DFT results

compound  symmetry  method  result
CsPuVS4  P21/m, #11  r2SCAN+rVV10  quadrupole coupling size (V) 3.39 MHz; highest NQR line (V) 0.666 MHz
TlPbNpCl6  P-31c, #163  r2SCAN+rVV10  energy above hull 90 meV/atom; cohesive energy 3.83 eV/atom; density 4.75 g/cm³; formation energy with spin-orbit coupling -1.716 eV/atom
Ti2VCuN  P4/mmm, #123  r²SCAN  absorption of a small sphere in water (400 to 700 nm) 14 μm²/μm³; absorption of a small sphere in water (700 to 1350 nm) 4.0 μm²/μm³
In2HfS3  P21/m, #11  r2SCAN+rVV10  interband ε2 (0.5 eV) 0.84; interband ε2 (0.75 eV) 0.79; interband ε2 (1 eV) 0.56; interband ε2 (1.25 eV) 1.4; interband ε2 (1.5 eV) 8.9; interband ε2 (2 eV) 11
LaYAgGa  F-43m, #216  r²SCAN  wavelength (dip in reflectance) 610 nm; reflectance (dip in reflectance) 49 %
TaNb3In2C2  P3m1, #156  r²SCAN  energy of formation -0.51 eV/atom
Nb2O2(Se2O5)(SeO3)2  Pc  r²SCAN  mean Bader basin volume (Nb) 9.2 Å³; mean Bader basin volume (Se) 14.5 Å³; mean Bader basin volume (O) 15.4 Å³
LiGa(PO4)F  P-1, #2  r²SCAN  calculated least direct gap 5.44 eV